Simulation summary

Cu_Ga-H complex near the a-SiO2/a-InGaZnO4 interface, at a depth of 2.8 Å in amorphous InGaZnO4 from interface 1
functional: HSE06
remark: one site in one model; this method missed its lab check
A_iso(63Cu) of the atom with the highest spin population, q = 0: -14.8 MHz